First-principles data

[r²SCAN+D3(BJ)] SnIn6Te10 (R-3m): crystallographic density D_x = 6.513 g/cm^3, average nearest-neighbor distance ⟨d_NN⟩ = 2.944 angstrom, a-axis length = 4.275 angstrom, unit-cell parameter c = 100.7 angstrom, mean distance d_avg of the 6 nearest atoms from the In site = 3.018 angstrom
[r2SCAN] ZnS (P63/mmc): crystallographic density D_x = 4.930 g/cm^3, average nearest-neighbor distance ⟨d_NN⟩ = 2.541 angstrom, a-axis length = 3.592 angstrom, unit-cell parameter c = 5.875 angstrom, minimum Zn–neighbor distance d_min = 2.541 angstrom; vs experiment: ZnS (phase not stated): density 4.09 g/cm³ (300 K)
[PBEsol] MnRuPt2Ni2 (P2/m, monoclinic): crystallographic density D_x = 14.39 g/cm^3, average nearest-neighbor distance ⟨d_NN⟩ = 2.573 angstrom, a-axis length = 4.450 angstrom, b-axis lattice constant = 2.667 angstrom, unit-cell parameter c = 6.454 angstrom, angle β between the conventional lattice vectors a and c = 91.36 °
[r2SCAN] Mo2ZnC (R-3m, rhombohedral): crystallographic density D_x = 8.412 g/cm^3, average nearest-neighbor distance ⟨d_NN⟩ = 2.272 angstrom, a-axis length = 3.031 angstrom, unit-cell parameter c = 20.05 angstrom, mean distance d_avg of the 3 nearest atoms from the Mo site = 2.096 angstrom
[r2SCAN] BiMoN3 (Ama2, orthorhombic): crystallographic density D_x = 7.367 g/cm^3, average nearest-neighbor distance ⟨d_NN⟩ = 1.946 angstrom, a-axis length = 3.781 angstrom, b-axis lattice constant = 14.45 angstrom, unit-cell parameter c = 5.725 angstrom, mean distance d_avg of the 6 nearest atoms from the Bi site = 2.498 angstrom
[rVV10] ZnI2 (R-3m): crystallographic density D_x = 5.403 g/cm^3, average nearest-neighbor distance ⟨d_NN⟩ = 2.890 angstrom, a-axis length = 4.106 angstrom, unit-cell parameter c = 40.32 angstrom, mean distance d_avg of the 6 nearest atoms from the Zn site = 2.890 angstrom; vs experiment: ZnI2 (I41/acd): density 4.74 g/cm³ (298 K)
[r2SCAN] Ta4WCr3N4 (Amm2): crystallographic density D_x = 13.62 g/cm^3, average nearest-neighbor distance ⟨d_NN⟩ = 2.120 angstrom, a-axis length = 3.021 angstrom, b-axis lattice constant = 6.031 angstrom, unit-cell parameter c = 14.98 angstrom, mean distance d_avg of the 5 nearest atoms from the Ta site = 2.190 angstrom
[r2SCAN] BaSrZnLaTe4 (P2/m, monoclinic): crystallographic density D_x = 5.473 g/cm^3, average nearest-neighbor distance ⟨d_NN⟩ = 3.196 angstrom, a-axis length = 8.011 angstrom, b-axis lattice constant = 4.628 angstrom, unit-cell parameter c = 8.143 angstrom, angle β between the conventional lattice vectors a and c = 109.2 °
[HSE06] Sc2NaAgTe4 (Ima2, orthorhombic): crystallographic density D_x = 5.474 g/cm^3, average nearest-neighbor distance ⟨d_NN⟩ = 2.854 angstrom, a-axis length = 10.04 angstrom, b-axis lattice constant = 10.33 angstrom, unit-cell parameter c = 8.550 angstrom, mean distance d_avg of the 4 nearest atoms from the Na site = 2.970 angstrom
[r2SCAN] TiNi5 (P6_3/mmc, hexagonal): crystallographic density D_x = 8.253 g/cm^3, average nearest-neighbor distance ⟨d_NN⟩ = 2.402 angstrom, a-axis length = 4.586 angstrom, unit-cell parameter c = 15.08 angstrom, minimum Ni–neighbor distance d_min = 2.245 angstrom
[r2SCAN] BaGe3S4 (Cmmm, orthorhombic): crystallographic density D_x = 4.338 g/cm^3, average nearest-neighbor distance ⟨d_NN⟩ = 2.769 angstrom, a-axis length = 8.111 angstrom, b-axis lattice constant = 11.37 angstrom, unit-cell parameter c = 4.013 angstrom, mean distance d_avg of the 6 nearest atoms from the Ge site = 2.801 angstrom
[PBEsol] AgZnSbSe2 (P2_1/m, monoclinic): crystallographic density D_x = 6.141 g/cm^3, average nearest-neighbor distance ⟨d_NN⟩ = 2.553 angstrom, a-axis length = 5.917 angstrom, b-axis lattice constant = 5.322 angstrom, unit-cell parameter c = 8.304 angstrom, angle β between the conventional lattice vectors a and c = 110.5 °
[PBEsol] TiCo2 (C2/m, monoclinic): crystallographic density D_x = 7.957 g/cm^3, average nearest-neighbor distance ⟨d_NN⟩ = 2.453 angstrom, a-axis length = 7.867 angstrom, b-axis lattice constant = 3.649 angstrom, unit-cell parameter c = 4.978 angstrom, angle β between the conventional lattice vectors a and c = 104.5 °
[r2SCAN] La2TaNbO8 (P-1, triclinic): crystallographic density D_x = 6.823 g/cm^3, average nearest-neighbor distance ⟨d_NN⟩ = 1.999 angstrom, a-axis length = 5.310 angstrom, b-axis lattice constant = 5.711 angstrom, unit-cell parameter c = 10.98 angstrom, mean distance d_avg of the 8 nearest atoms from the La site = 2.509 angstrom
[r2SCAN] Cd2BiCl (R3m): crystallographic density D_x = 5.576 g/cm^3, average nearest-neighbor distance ⟨d_NN⟩ = 2.820 angstrom, a-axis length = 4.848 angstrom, unit-cell parameter c = 20.60 angstrom, mean distance d_avg of the 4 nearest atoms from the Bi site = 2.808 angstrom
[r2SCAN] 3R-CaGe2: crystallographic density D_x = 4.290 g/cm^3, average nearest-neighbor distance ⟨d_NN⟩ = 2.726 angstrom, a-axis length = 3.974 angstrom, unit-cell parameter c = 15.73 angstrom, mean distance d_avg of the 7 nearest atoms from the Ge site = 2.868 angstrom
[r²SCAN+D3(BJ)] HfVTi3S10 (P3m1): crystallographic density D_x = 3.969 g/cm^3, average nearest-neighbor distance ⟨d_NN⟩ = 2.431 angstrom, a-axis length = 3.429 angstrom, unit-cell parameter c = 28.50 angstrom, mean distance d_avg of the 6 nearest atoms from the Ti site = 2.422 angstrom
[r²SCAN+rVV10] Hf4PbSe8Te2 (P3m1): crystallographic density D_x = 7.429 g/cm^3, average nearest-neighbor distance ⟨d_NN⟩ = 2.723 angstrom, a-axis length = 3.830 angstrom, unit-cell parameter c = 31.82 angstrom, mean distance d_avg of the 6 nearest atoms from the Pb site = 2.788 angstrom
[r2SCAN] Zr4RuAu (P4/mmm): crystallographic density D_x = 9.126 g/cm^3, average nearest-neighbor distance ⟨d_NN⟩ = 2.910 angstrom, a-axis length = 3.274 angstrom, unit-cell parameter c = 11.25 angstrom, mean distance d_avg of the 8 nearest atoms from the Au site = 2.990 angstrom
[r2SCAN] Sb3Se4 (P63/m): crystallographic density D_x = 5.666 g/cm^3, average nearest-neighbor distance ⟨d_NN⟩ = 2.805 angstrom, a-axis length = 10.82 angstrom, unit-cell parameter c = 3.938 angstrom, mean distance d_avg of the 8 nearest atoms from the Sb site = 3.227 angstrom
[r2SCAN] Ca2Cu (Pnma, orthorhombic): crystallographic density D_x = 2.751 g/cm^3, average nearest-neighbor distance ⟨d_NN⟩ = 3.035 angstrom, a-axis length = 8.203 angstrom, b-axis lattice constant = 4.093 angstrom, unit-cell parameter c = 10.34 angstrom, mean distance d_avg of the 10 nearest atoms from the Cu site = 3.310 angstrom
[r2SCAN] HfZr3Mo2Si4 (Imma, orthorhombic): crystallographic density D_x = 7.396 g/cm^3, average nearest-neighbor distance ⟨d_NN⟩ = 2.558 angstrom, a-axis length = 7.568 angstrom, b-axis lattice constant = 9.480 angstrom, unit-cell parameter c = 9.469 angstrom
[r2SCAN] Al6As3Sb2Bi (C2/m, monoclinic): crystallographic density D_x = 5.487 g/cm^3, average nearest-neighbor distance ⟨d_NN⟩ = 2.685 angstrom, a-axis length = 17.30 angstrom, b-axis lattice constant = 3.823 angstrom, unit-cell parameter c = 8.024 angstrom, angle β between the conventional lattice vectors a and c = 106.9 °
[r2SCAN] ScPt2Cd (P4/mmm): crystallographic density D_x = 13.22 g/cm^3, average nearest-neighbor distance ⟨d_NN⟩ = 2.856 angstrom, a-axis length = 4.238 angstrom, unit-cell parameter c = 3.829 angstrom, mean distance d_avg of the 12 nearest atoms from the Cd site = 2.903 angstrom
[r2SCAN] VCrC (P-31m, trigonal): crystallographic density D_x = 6.231 g/cm^3, average nearest-neighbor distance ⟨d_NN⟩ = 1.977 angstrom, a-axis length = 4.911 angstrom, unit-cell parameter c = 8.800 angstrom, mean distance d_avg of the 6 nearest atoms from the C site = 1.983 angstrom
[r²SCAN+D3(BJ)] MgAl2GeO6 (P-3m1, trigonal): crystallographic density D_x = 3.957 g/cm^3, average nearest-neighbor distance ⟨d_NN⟩ = 1.822 angstrom, a-axis length = 2.955 angstrom, unit-cell parameter c = 13.70 angstrom, mean distance d_avg of the 6 nearest atoms from the Ge site = 1.940 angstrom
[PBEsol] ScNbMn4 (P4/mmm): crystallographic density D_x = 7.499 g/cm^3, average nearest-neighbor distance ⟨d_NN⟩ = 2.423 angstrom, a-axis length = 2.756 angstrom, unit-cell parameter c = 10.43 angstrom, mean distance d_avg of the 14 nearest atoms from the Nb site = 2.827 angstrom
[r2SCAN] Pt2AgNiSi4 (Pm, monoclinic): crystallographic density D_x = 9.414 g/cm^3, average nearest-neighbor distance ⟨d_NN⟩ = 2.387 angstrom, a-axis length = 5.512 angstrom, b-axis lattice constant = 3.551 angstrom, unit-cell parameter c = 6.031 angstrom, angle β between the conventional lattice vectors a and c = 90.44 °
[r2SCAN] TiRh7 (Fm-3m, cubic), (110) biaxial strain, ε = -2%: crystallographic density D_x = 11.87 g/cm^3, average nearest-neighbor distance ⟨d_NN⟩ = 2.639 angstrom, minimum first-shell distance around Ti = 2.639 angstrom, maximum first-shell bond length around titanium = 2.729 angstrom, (110) out-of-plane strain = 1.325 %
[rev-vdW-DF2] H2ZnF4 (C2/m, monoclinic): crystallographic density D_x = 3.603 g/cm^3, average nearest-neighbor distance ⟨d_NN⟩ = 1.262 angstrom, a-axis length = 9.566 angstrom, b-axis lattice constant = 4.347 angstrom, unit-cell parameter c = 3.211 angstrom, angle β between the conventional lattice vectors a and c = 98.10 °
[PBEsol] In9Al3O2 (P-3m1, trigonal): crystallographic density D_x = 6.236 g/cm^3, average nearest-neighbor distance ⟨d_NN⟩ = 2.480 angstrom, a-axis length = 6.888 angstrom, unit-cell parameter c = 7.428 angstrom, first-shell ⟨d⟩ at the In site = 2.414 angstrom
[r2SCAN] Ge8Si7C (R3m, rhombohedral): crystallographic density D_x = 4.051 g/cm^3, average nearest-neighbor distance ⟨d_NN⟩ = 2.318 angstrom, a-axis length = 3.854 angstrom, unit-cell parameter c = 75.52 angstrom, first-shell ⟨d⟩ at the Ge site = 2.368 angstrom